Formula; Space group; Theory; Result
Nb2WMoCo8; P3m1; SevenNet-l3i5 (machine-learned potential); atomic volume 12 A^3/atom
In2AlP3; Imm2, no. 44; DFT (PBEsol); lowest Γ-point phonon frequency excluding acoustic modes (imaginary reported as negative) 66.75 1/cm